Computed values

r²SCAN predicts that MnMoN2 (P63/mmc) has a density of 7.44 g/cc, a decomposition energy ΔE_d (compound minus competing phases) of -54 meV atom⁻¹ and a cohesive energy E_c of 5.25 eV per atom.
GGA-PBE gives rhombohedral Ti2CuBe3 (R-3m, rhombohedral) a net magnetic moment μ of 0.36 μB/atom. In experiments on TiBe1.5Cu0.5 (alloy, Fd-3m), the saturation moment per atom is 0.08 μB (from spontaneous magnetization).
r2SCAN+rVV10 gives K2PtI6 (P4/mnc) a density of 5.16 g/cc, a decomposition energy ΔE_d (compound minus competing phases) of -31 meV atom⁻¹ and a cohesive energy E_c of 2.73 eV per atom. Measurements on K2PtI6 (Fm-3m) find a density of 4.963 g/cm³ (298 K).
r²SCAN gives Mg2I2O9 (P1) a density of 5.12 g/cc and a cohesive energy E_c of 3.41 eV per atom.
r²SCAN predicts that orthorhombic Hf3Ni2Ru2Si4 (Imm2, orthorhombic) has a density of 9.94 g/cc, a decomposition energy ΔE_d (compound minus competing phases) of 61 meV atom⁻¹, a cohesive energy E_c of 6.27 eV per atom and a total density of states (TDOS) at E_F of 0.43 per eV per atom.
r²SCAN predicts that K3Na2Th2F13 (Amm2) has a density of 4.73 g/cc, a decomposition energy ΔE_d (compound minus competing phases) of 60 meV atom⁻¹ and a cohesive energy E_c of 5.13 eV per atom.
r²SCAN predicts that orthorhombic LiMg2AlF8 (Cmm2, orthorhombic) has a density of 3.16 g/cc, a decomposition energy ΔE_d (compound minus competing phases) of 13 meV atom⁻¹ and a cohesive energy E_c of 5.04 eV per atom.
r2SCAN+U gives orthorhombic CsCoVF6 (Imma, orthorhombic) a volume of 15.9 Å^3/atom.
GGA-PBE gives K2SrFeH6 (Fm-3m) a density of 2.83 g/cc, a decomposition energy ΔE_d (compound minus competing phases) of 134 meV atom⁻¹ and a cohesive energy E_c of 2.36 eV per atom.
r2SCANh predicts that tetragonal RhSbO4 (I4_1md, tetragonal) has a net magnetic moment μ of 0.00 μB/atom.
r2SCAN+rVV10 gives tetragonal Cs2AuInCl6 (I4/mmm, tetragonal) a density of 4.41 g/cc, a decomposition energy ΔE_d (compound minus competing phases) of 79 meV atom⁻¹ and a cohesive energy E_c of 3.20 eV per atom.
PBE0 predicts that cubic Ba2HfSiO6 (Fm-3m, cubic) has a volume of 12.3 Å^3/atom.
r²SCAN predicts that monoclinic Na4Cu2S3 (C2/m, monoclinic) (spin polarization neglected) has a calculated direct band gap of 1.84 eV.
r2SCAN+rVV10 predicts that CuMn2O5(OH) (Pmn21) has a volume of 8.4 Å^3/atom.
r²SCAN predicts that triclinic Rb3Ag3F13 (P1, triclinic) has a density of 4.05 g/cc, a decomposition energy ΔE_d (compound minus competing phases) of 45 meV atom⁻¹ and a cohesive energy E_c of 2.96 eV per atom.
r²SCAN gives rhombohedral TiVB4 (R-3m, rhombohedral) a calculated electronic band gap of 0.00 eV.